First-principles data

crystal & functional & remark & thermochemical onset at 0 K [eV] \\
\hline
the gas-phase dissociative electron attachment e⁻ + Nb(O)H2 → NbH2 + O⁻ & CCSD(T)//ωB97X-D3(BJ) & not checked against measurements; some of this molecule's thresholds have a large triples correction & 6.56 \\
loss of O⁻ from VO2 on gas-phase electron attachment to leave neutral VO & PBE0-D3(BJ)//ωB97X-D3(BJ) & not checked against measurements & 3.80 \\